r2SCAN predicts that neutral nickel on the iridium site in Ni3IrGe2Si2 in I4mm, #107 (32-atom supercell, referenced to the pure elements) (remark: doubtful: it includes the strain energy of another functional's geometry) has a formation energy of 0.45 eV.
rev-vdW-DF2 predicts that MoW3Se2Te6 in Pmm2 has a formation energy of -0.20 eV/atom.
HSEsol predicts that a two-dimensional (2D) nanosheet of Sb2S3 in R-3m, #166 (number of layers: 1) has an ionization potential of 6.22 eV.
PBEsol gives the (110) surface of L10 NiFe in P4/mmm (14.0 Å film) a density of states within about 0.2 eV of the Fermi level of 0.844 states/eV per atom and a largest spin moment on one atom of 2.897 μB.
PBEsol predicts that a two-dimensional (2D) nanosheet of HAlO2 has an ionization potential of 5.71 eV.
PBEsol predicts that a SrCa2F6(10-10) slab in P-3m1, #164 (6.8 Å thick layer) has a mean distance to the nearest neighbour of 2.230 Å, a distance between the film's outermost nuclei of 5.744 Å and a shortest distance between two atoms of 2.082 Å.
optB86b-vdW predicts that a RuSeTe(100) slab in Pmn21, #31 (5.9 Å thick layer) has a work function of 4.95 eV.
HSE06@PBE predicts that a SnSi5(100) slab in I-4m2, #119 (4.0 Å film with H-terminated surfaces) has a calculated smallest direct gap of 2.235 eV.
PBE gives a two-dimensional (2D) nanosheet of GeBiInTe4 in R3m, #160 (number of layers: 1) (remark: doubtful) an ionization potential of 5.04 eV.
PBEsol predicts that a neutral sulfur-site vacancy (6-fold site) in AgCrS2 in R3m, #160 (28-atom supercell, referenced to the pure elements) has a formation energy of 2.06 eV.
PBE0@PBE gives WMoO6 in Pm, #6 a calculated band gap of 3.64 eV.
mBJ gives CdZn2S3 in P3m1, #156 a calculated widest gap near the Fermi level of 2.956 eV and a calculated gap between filled and empty levels of 2.956 eV.